1. Mg4 S1 Te3 (Cm), (001) biaxial strain, ε = +2%: DFT (r2SCAN) (remark: without LO-TO splitting) highest phonon wavenumber at q = 0 (without LO–TO splitting) 314 1/cm
2. sodium ruthenium fluoride (NaRuF₆) (R3̄): SevenNet-l3i5 (machine-learned potential) (remark: doubtful: it relaxed to a cell whose proportions differ from the given one's by over 8%; without LO-TO splitting) highest phonon wavenumber at q = 0 (without LO–TO splitting) 630 1/cm
3. rubidium indium bismuth iodide (Rb₂InBiI₆) (R3̄), in the Cs₂InBiI₆ lattice: DFT (r2SCAN) (remark: without LO-TO splitting) highest phonon wavenumber at q = 0 (without LO–TO splitting) 108 1/cm
4. C1 N3 Zr4 (R3̄m): DFT (r2SCAN) (remark: without LO-TO splitting) highest phonon wavenumber at q = 0 (without LO–TO splitting) 594 1/cm
5. Ag1 Cl1 S1 Sr1 (P4/nmm): r2SCAN+D3(BJ)-ATM (remark: without LO-TO splitting) highest phonon wavenumber at q = 0 (without LO–TO splitting) 278 1/cm
6. NiAs-type IrSn: MACE-MPA-0 (machine-learned potential) (remark: without LO-TO splitting) highest phonon wavenumber at q = 0 (without LO–TO splitting) 159 1/cm
7. CsSiS3 (P-1): DFT (r2SCAN) (remark: without LO-TO splitting) highest phonon wavenumber at q = 0 (without LO–TO splitting) 559 1/cm
8. intermetallic InAlSn₂ (P4/mmm): DFT (PBEsol) (remark: without LO-TO splitting) highest phonon wavenumber at q = 0 (without LO–TO splitting) 190 1/cm
9. intermetallic Sr₄Cd (Pm3̄m): PET-OMat-S (machine-learned potential) (remark: without LO-TO splitting) highest phonon wavenumber at q = 0 (without LO–TO splitting) 143 1/cm
10. Cd2 S2 Te3 Zn3 (R3m): PET-MAD-S 1.6 (machine-learned potential) (remark: without LO-TO splitting) highest phonon wavenumber at q = 0 (without LO–TO splitting) 311 1/cm
11. intermetallic NiPt (R3̄m): EAM (force field) (remark: without LO-TO splitting) highest phonon wavenumber at q = 0 (without LO–TO splitting) 255 1/cm
12. In2 O8 P1 W1 (Cmmm): hybrid DFT (HSE06) (remark: without LO-TO splitting) highest phonon wavenumber at q = 0 (without LO–TO splitting) 879 1/cm
13. intermetallic Sc₂AgGa₃ (Pmm2), external pressure of 12 GPa: DFT (PBEsol) (remark: without LO-TO splitting) highest phonon wavenumber at q = 0 (without LO–TO splitting) 294 1/cm
14. D022 TaNi₃, -3.6% biaxial (001) strain at constant perpendicular cell length: hybrid DFT (HSE06) (remark: without LO-TO splitting) highest phonon wavenumber at q = 0 (without LO–TO splitting) 307 1/cm
15. As1 Pd5 Si1 (P4/mmm): hybrid DFT (HSE06) (remark: without LO-TO splitting) highest phonon wavenumber at q = 0 (without LO–TO splitting) 248 1/cm
16. As3 B3 Ga1 Sb1 (Cm): DFT (r2SCAN) (remark: without LO-TO splitting) highest phonon wavenumber at q = 0 (without LO–TO splitting) 645 1/cm
17. intermetallic ZrZnGa₂ (P4/mmm): hybrid DFT (HSE06) (remark: without LO-TO splitting) highest phonon wavenumber at q = 0 (without LO–TO splitting) 241 1/cm
18. zinc mercury titanium oxide (ZnHgTi₂O₆) (R3), under uniaxial strain of -1.2% in the [0001] direction: DFT (r2SCAN) (remark: without LO-TO splitting) highest phonon wavenumber at q = 0 (without LO–TO splitting) 693 1/cm
19. cobalt bismuth selenide (CoBiSe) (Pmn2₁), in the CoBiTe lattice: DFT (PBEsol) (remark: without LO-TO splitting) highest phonon wavenumber at q = 0 (without LO–TO splitting) 196 1/cm
20. magnesium gallium tin oxide (MgGa₂SnO₆) (P3̄m1): PET-OMat-S+D3(BJ) (machine-learned potential) (remark: without LO-TO splitting) highest phonon wavenumber at q = 0 (without LO–TO splitting) 781 1/cm
21. TiSnPtS6 (P3m1): HSE06+D3(BJ) (remark: without LO-TO splitting) highest phonon wavenumber at q = 0 (without LO–TO splitting) 398 1/cm
22. yttrium niobium nitride (YNbN₂) (P6₃/mmc), (0001) biaxial strain, ε = +3%: DFT (r2SCAN) (remark: without LO-TO splitting) highest phonon wavenumber at q = 0 (without LO–TO splitting) 652 1/cm
23. bismuth tin oxide (Bi₁₂SnO₂₀) (I23): hybrid DFT (HSE06) (remark: without LO-TO splitting) highest phonon wavenumber at q = 0 (without LO–TO splitting) 654 1/cm
24. Ca2 Ge2 La4 N1 O1 (I4/mmm): hybrid DFT (HSE06) (remark: without LO-TO splitting) highest phonon wavenumber at q = 0 (without LO–TO splitting) 393 1/cm